DFT results

At the transition-state theory on r2SCAN+rVV10 level, the etch step (*O)SiF3 + NF3(g) → *ONF2 + SiF4(g) (NF3 breaking the last Si-O back bond; once the site has reacted with 1 HF) on amorphous SiO2 with a surface F coverage of 4.1 nm⁻² (at the Si that starts bonded to F at 1.56, F at 1.57, F at 1.57 and O at 1.61 Å, whose 1.61 Å bond breaks, 1.45 nm² cell) (remark: this method missed its lab check on barriers; a lower path may exist; one patch of a glass that a learned potential made; one site of one small amorphous model; the surface is metastable, as it has a lower form) shows a log10 of the reaction rate per free site in s⁻¹ from the gas phase at 1 Torr and 25 °C of -27.2, a log10 of the reaction rate per free site in s⁻¹ from the gas phase at 1 Torr and 250 °C of -14.8, a log10 of the reaction rate per free site in s⁻¹ from the gas phase at 1 Torr and 600 °C of -8.1, a decadic logarithm of the barrier-crossing rate constant in s⁻¹ from the adsorbed state at 25 °C of -19.8 and a decadic logarithm of the barrier-crossing rate constant in s⁻¹ from the adsorbed state at 250 °C of -6.5.

According to transition-state theory on RPBE//r2SCAN+rVV10, the reaction SiHCl3(g) → SiCl3* + H* (dissociative adsorption) at facing atoms of two dimer rows (bare Si and bare Si) on adsorbate-free Si(001)-(2 × 1) (2.36 nm² cell) (remark: r2SCAN+rVV10 missed its lab check on barriers; a bare dimer is flat rather than buckled in some state; a spin crossing wasn't calculated) has a log10 of the reaction rate per free site (s⁻¹) from the gas phase at 1 Torr and 400 °C of -8.4, a log10 of the reaction rate per free site (s⁻¹) from the gas phase at 1 Torr and 600 °C of -5.9, a log10 of the reaction rate per free site (s⁻¹) from the gas phase at 1 Torr and 800 °C of -4.4 and a log10 of the reaction rate per free site (s⁻¹) from the gas phase at 1 Torr and 1000 °C of -3.2.

At the transition-state theory on RPBE//r2SCAN+rVV10 level, the etch step (*Ge)GeF3 + H2O(g) → *GeH + GeF3(OH)(g) (H2O breaking the last Ge-Ge back bond; once the site has reacted with 2 HF) on Ge(111) surface with each topmost Ge atom bonded to one H atom (1.25 nm² cell) (remark: r2SCAN+rVV10 missed its lab check on barriers) shows a log10 of the reaction rate per free site in s⁻¹ from the gas phase at 1 Torr and 25 °C of -21.9, a log10 of the reaction rate per free site in s⁻¹ from the gas phase at 1 Torr and 250 °C of -11.0 and a log10 of the reaction rate per free site in s⁻¹ from the gas phase at 1 Torr and 600 °C of -5.0.